Computed values

We ran PET-OMat-S (machine-learned potential) on Al₇InSr₂ in C222 and found that its bulk modulus B is 51 GPa. When ZnK₄As₂(112̄0) in R3̄m (8.5 Å slab) is calculated with DFT (r2SCAN), the ionization potential (IP) is 2.93 eV. We ran DFT (r2SCAN) on the neutral point defect N_C in Hf₂CN in P4/mmm (32-atom simulation cell) and found that its average displacement of first-nearest-neighbor atoms away from the defect site is 0.025 Å and its maximum host-atom displacement is 0.032 Å. We ran DFT (PBEsol) on a (100) film of CoReB (~8 Å thick, outermost Co replaced by Pd) and found that its average distance from each atom to its closest neighbor is 2.143 Å, its thickness excluding van der Waals radii is 7.894 Å and its minimum distance d_min from a substitution site to any atom in the rest of the slab is 2.118 Å. When Co₄CuZnS₈ in F4̄3m is calculated with PET-OMat-S (machine-learned potential), the bulk modulus B is 101 GPa. We ran PW91 on Si₃Ge₂Sn(010) in Imm2 (H-terminated 6.0 Å slab) and found that its CBM depth below vacuum is 3.50 eV. When the point defect Zr_W (site 1 of 4) in MoW₂N₃ in P3m1 (6.25% Zr substitution) is calculated with DFT (PBE), the cell parameter a is 2.959 Å, the cell length c is 19.00 Å, the average bond length at the dopant site (4 nearest neighbors) is 2.195 Å and the relative variation of the volume per atom is 1.279 %. When PbF₂ in P4₁2₁2 is calculated with DFT (LDA), the calculated min. direct gap is 4.178 eV. Experimentally, PbF2 (CaF2 type, Fm-3m) has a band gap of 5.0 eV (approximate). We ran MACE-MPA-0 (machine-learned potential) on BiSeI(010) in Pnma (8.4 Å slab) and found that its surface energy σ is 0.19 J/m². When a sheet of FeOCl-type ZrNI (layer number N = 1) is calculated with DFT (LDA), the electron effective mass m* is 0.25 m_0. When the point defect O_N in Ca₂BaNSb in P4/mmm (25% O substitution) is calculated with DFT (PBEsol) (remark: doubtful), the M_tot per cell is 0.003 μ_B and the maximum atom-resolved spin moment is 0.000 μ_B. We ran HSE06@PBE on trirutile Ta₂MgO₆(100) (9.5 Å slab) and found that its ionization potential (IP) is 9.29 eV. When ZrLa₂BaO₆(001) in P2₁/c (6.0 Å slab) is calculated with DFT (PBEsol), the CBM depth below vacuum is 1.96 eV. When BiCuO₃ in R3̄c is calculated with WC, the mean atomic volume is 13.3 Å³/atom. We ran DFT (PBEsol) on the (11-20) surface of NaBiS2 in R-3m (4.0 Å film) and found that its average distance from each atom to its closest neighbor is 2.569 Å, its film thickness t from the outermost nuclear positions is 1.660 Å and its smallest interatomic separation is 2.517 Å. When AuLuGe(112̄0) in P6₃mc (4.4 Å slab) is calculated with DFT (PBE), the calculated band gap is 0.00 eV. We ran AM05 on the point defect Al_Pb (site 1 of 4) in Pb₃S₂Se in P3̄m1 (1/18 substitution) and found that its calculated maximum bandgap in the neighbourhood of the Fermi energy is 0.518 eV and its calculated energy of the lowest unoccupied state relative to the highest occupied state is 0.000 eV. When the neutral point defect V_Mg (site 1 of 2) in Zn₂Mg₃O₅ in R3̄m (40-atom simulation cell) is calculated with DFT (PBEsol), the average displacement of first-nearest-neighbor atoms away from the defect site is 0.135 Å and the maximum host-atom displacement is 0.173 Å. When a sheet of 2H-MoTe2 in P63/mmc (1 layer) is calculated with vdW-DF-cx, the ionization potential (IP) is 5.03 eV. Experimentally, MoTe2 (P63/mmc) has an ionisation energy of 4.9 eV ((0001) face, photoemission). When Zn₄Te₃S in P4̄3m is calculated with Stillinger-Weber (force field), the mean atomic volume is 26.1 Å³/atom. We ran RPBE on Al₅P₃As₂ in Imm2 and found that its calculated min. direct gap is 1.386 eV. We ran MACE-MPA-0 (machine-learned potential) on a neutral Ti vacancy in TiSe in Pnma (32-atom cell, Ti-rich) and found that its E_form is 0.70 eV. When a (010) film of Ga₂Se₃ (approximately 12 Å thick) is calculated with PBE0@PBE, the calculated band gap is 2.85 eV. We ran DFT (PBEsol) on the neutral point defect V_O (4-fold site) in Hf₂LaKO₆ in I4̄2m (pure-element reservoirs, 40-atom supercell) (remark: doubtful) and found that its E_form is 6.47 eV.